Computed values

crystal & space group & case & method & remark & result \\
\hline
CaFeO3 & P21/m & - & DFT (r2SCAN) & - & total magnetic moment per atom 0.00 μB per atom \\
Sc4Si7 & P-6m2 & - & DFT (PBEsol) & - & volume per atom 16.5 Å³ per atom \\
Ga$_{11}$Ti$_2$V$_{11}$O$_{48}$ & No. 1 & - & DFT (r2SCAN) & - & bulk modulus B$_0$ 171 GPa \\
trigonal NaLaAl4Si4 & #164 & gap: HSE06, wavelength: 365, period: 100, width: 30, height: 150 & PBEsol, with independent particles & - & film refractive index at 365 nm 3.56; extinction coefficient κ of the film at a wavelength of 365 nm 3.55 \\
Bi$_2$SnS$_4$ & No. 166 & - & r2SCAN+rVV10 & - & D$_{calc}$ 6.16 g/cm^3; energy above the lowest-energy combination of other phases 48 meV atom⁻¹; cohesive energy (E$_{coh}$) 3.41 eV atom⁻¹ \\
Na$_2$Mg$_2$Zn$_{15}$ & No. 166 & - & DFT (r2SCAN) & - & width of the hyperbolic energy window 0.00 eV; CIELAB chroma C*$_{ab}$ 1; CIELAB lightness 90; CIELAB red–green component 1; b* 0.0; smallest principal value of ħω_p 5.44 eV \\
Hf$_3$Co$_3$SnSb$_2$ & No. 44 & - & DFT (r2SCAN) & - & enthalpy of formation -0.57 eV atom⁻¹ \\
La4BiO4I & Cmmm & - & DFT (r2SCAN) & - & total magnetic moment per atom 0.00 μB per atom \\
AlSiS$_3$ & No. 36 & - & r2SCAN with the gap of HSE06, with independent particles & - & largest principal static electronic refractive index n(0) 2.60; Wemple–DiDomenico oscillator energy 6.5 eV \\
Pt$_2$B & No. 58 & - & DFT (r2SCAN) & - & volume per atom 13.1 Å³ per atom \\
Sr$_2$CuO$_2$Cl & No. 166 & - & HSE06+D3 & - & enthalpy of formation -2.32 eV atom⁻¹ \\
GaAlSe$_3$ & No. 9 & - & r2SCAN+rVV10 & - & enthalpy of formation -0.84 eV atom⁻¹ \\
ZnAl$_2$SnN$_4$ & No. 7 & - & Boltzmann equation in the hybrid HSE06 & - & HSE06 BTE fraction of phonon thermal conductivity arising from intermode tunneling at 300 K 0.23 %; max/min LTC anisotropy at 300 K (DFT-HSE06 + BTE) 1.07; κ$_L$ along the lowest-κ direction at 300 K (HSE06, BTE) 54.53 W m⁻¹ K⁻¹; average phonon linewidth as a percentage of frequency at 300 K from a BTE calculation at the HSE06 level 0.49 %; direction-averaged lattice thermal conductivity κ$_{lat}$ at 300 K from the HSE06 phonon BTE 56.34 W m⁻¹ K⁻¹; directionally averaged HSE06 κ$_L$ at 300 K with 20 nm grains 4.5 W m⁻¹ K⁻¹ \\
TlVCl$_6$(110) & No. 15 & - & r2SCAN+rVV10 & may be polar & surface energy γ 0.22 J/m^2 \\
LiNiGa$_2$ & No. 225 & - & r2SCAN+rVV10 & - & shear modulus G 58 GPa; Young's modulus 149 GPa \\
MgGa$_2$Te$_4$ & No. 7 & wavelength: 430, thickness: 400, diameter: 20, bias: 0.8, gap: HSE06, bands: semilocal & AMSET (on r2SCAN's bands) & - & electron drift mobility in the photodiode 49.5 cm2/V·s; μ$_h$ (photodiode) 48.0 cm2/V·s \\